DFT results

HSE06-D3(BJ) on r2SCAN+rVV10 geometries predicts that one Ne atom on free-standing graphene with a divacancy whose 4 rim atoms are replaced by O (remark: r2SCAN+rVV10 missed its lab check on the few such cases measured) has a physisorption energy (negative if bound) of -0.032 eV.
r2SCAN+rVV10 on rescaled rev-vdW-DF2 geometries gives the H adatom on Rh(111) (H at its most stable site, 1.8 atoms/nm²) (remark: the same calculation in rev-vdW-DF2 missed its lab check on pure metals; the slab may have a lower magnetic state) an adsorption energy per H atom with respect to H$_2$ gas (negative when exothermic) of -0.62 eV.
r2SCAN+rVV10 predicts that AlMe3 adsorbed on bare NiSi(010), in the setting Pnma, whose b is the shortest axis (associative (non-dissociative) adsorption at 0.89 nm⁻²) (remark: not checked against measurements; the thin slab distorts; the surface is metastable, as it has a lower form; at best metastable, as a reacted form is lower in r2SCAN+rVV10) has an adsorption energy referenced to ½ (AlMe3)2 of -0.73 eV.
r2SCAN+rVV10 gives AlCl3 adsorbed on fluorinated rutile GeO2(110), with 5.6 terminal F and 5.6 bridging F per nm² (coverage 0.93 per nm², intact) (remark: not checked against measurements; the gap nearly closes, so it's sensitive to the cell and method; depends on the slab's thickness; at best metastable, as a reacted form is lower in r2SCAN+rVV10) a binding energy relative to ½ Al$_2$Cl$_6$ (negative = more stable than ½ Al$_2$Cl$_6$) of -0.26 eV.